First-principles data

formula & case & theory & remark & result \\
\hline
pristine TiN(100) & reaction [C2H5O]* + Mo(CO)6 → [C2H5O]Mo(CO)5* + CO at a full inhibitor layer of ethanol (bound by EtOH → C2H5O* + ½ H2; 6.7 per nm²), 1.78 nm² supercell & optB88-vdW//r²SCAN+rVV10 & not checked against measurements; from a constrained structure, not a true saddle & transition-state level, with the zero of energy at the separated reactants 3.97 eV \\
bare Ru(0001) slab & reaction Al(iBu)3 → C12H26Al* + H* (by C-H scission; Al(iBu)3 = triisobutylaluminium) at a full inhibitor layer of aniline (bound by aniline → C6H6N* + ½ H2; 1.9 per nm²), 1.57 nm² supercell & r²SCAN+rVV10 & not checked against measurements & transition-state level, with the zero of energy at the separated reactants -0.79 eV; activation barrier from the adsorbed state 1.19 eV; shift of the transition-state energy by the inhibitor, inhibited less uninhibited surface, each at its best site 1.96 eV; energy change of reaction from isolated reactants to adsorbed products -1.71 eV \\
a-HfO$_2$ (6.7 OH/nm²) & reaction HfCl4 → HfCl3* + Cl* at a full inhibitor layer of pinacolborane (bound by HBpin + H* → BC6H12O2* + H2; 3.3 per nm²), less one molecule per cell,, 1.19 nm² supercell & r²SCAN+rVV10 & not checked against measurements; one patch of a glass that a learned potential made; the top may be a constrained point on the way into the layer & transition-state level, with the zero of energy at the separated reactants -0.59 eV; shift of the transition-state energy by the inhibitor, inhibited less uninhibited surface, each at its best site 1.68 eV \\
a-SiO$_2$ (4.1 OH/nm²) & reaction O-H* + Cu(hfac)2 → O-Cu(hfac)* + Hhfac (Cu(hfac)2 = bis(hexafluoroacetylacetonato)copper) at a full inhibitor layer of (dimethylamino)trimethylsilane (bound by SiMe3(NMe2) + H* → SiC3H9* + C2H7N; 2.8 per nm²), less one molecule per cell,, 1.45 nm² supercell & optB88-vdW//r²SCAN+rVV10 & not checked against measurements; an unconfirmed saddle; one patch of a glass that a learned potential made; the slab has a lower form & transition-state level, with the zero of energy at the separated reactants -0.02 eV; activation barrier from the adsorbed state 1.28 eV; shift of the transition-state energy by the inhibitor, inhibited less uninhibited surface, each at its best site 0.56 eV \\